Simulation summary

Within DFT-PBEsol, rock-salt RbF (Fm-3m) (-3% biaxial strain in the (110) plane) is found to have a calculated energy gap of 5.44 eV. When unstrained RbF (Fm-3m) is measured, the band gap is 10.4 eV.
Re3N (P-6m2) was studied in DFT-PBEsol (remark: doubtful: the k-mesh, or the interpolation on it, may be too coarse), where its electronic density of states near the Fermi level (within about 0.2 eV) equals 0.437 states/eV per atom and its mean magnitude of the group velocity on the Fermi surface equals 6.082 10⁵ m/s.
In4PAsSb2 (P3m1) was studied in rSCAN, where its cell volume per atom equals 31.0 Å³ per atom.
TlPbI2Br (P4/mmm) (at 1.5 GPa) was studied in PBE0@PBE, where its calculated direct band gap equals 2.065 eV.
CeNi4Pb (Cmmm) was studied in DFT-PBE, where its cell volume per atom equals 16.3 Å³ per atom.
Within MACE-MPA-0 (machine-learned potential), In3Ga2 (C2/m) (remark: doubtful; without LO-TO splitting) is found to have a highest Γ-point phonon frequency of 116 cm⁻¹.
Within MACE-MPA-0 (machine-learned potential), Cd7Si (P4/mmm) is found to have an enthalpy of formation of 0.14 eV atom⁻¹.
CdSe (Fm-3m) was studied in DFT (LDA) (remark: doubtful), where its electronic density of states near the Fermi level (within about 0.2 eV) equals 0.190 states/eV per atom.
Within DFT-PBE, TiZrC2 (P4/mmm) (on the lattice of TiTaC2) is found to have a mean nearest-neighbor separation of 2.201 Å and a mean distance d_avg of the 6 nearest atoms from the Zr site of 2.207 Å.
Within DFT-PBEsol, GaAl2N3 (P3m1) (+2% uniaxial strain along [0001]) (remark: doubtful) is found to have a harmonic mean of the directional hole effective masses of 0.559 m₀.
ZrTi3Si3Ge (Pm) (+1.6% biaxial strain in the (001) plane) was studied in r2SCAN+rVV10, where its electronic density of states near the Fermi level (within about 0.2 eV) equals 0.266 states/eV per atom.
Pb2ZrSnO6 (Fmm2) was studied in DFT-PBE, where its energy relative to the Pmm2 ordering equals -13.27 meV/atom.